β-SiC, silicon-site iron, neutral, 1e20 defects/cm³
functional: r²SCAN + T-matrix and Boltzmann transport
remark: this method missed its lab check
mean phonon-defect scattering rate from the mass change alone (2 THz): 0.070 ns⁻¹
mean phonon-defect scattering rate from the mass change alone (3 THz): 0.42 ns⁻¹
mean phonon-defect scattering rate from the mass change alone (4 THz): 1.7 ns⁻¹
mean phonon-defect scattering rate from the mass change alone (6 THz): 21 ns⁻¹
mean phonon-defect scattering rate from the mass change alone (8 THz): 100 ns⁻¹
mean phonon-defect scattering rate from the mass change alone (12 THz): 41 ns⁻¹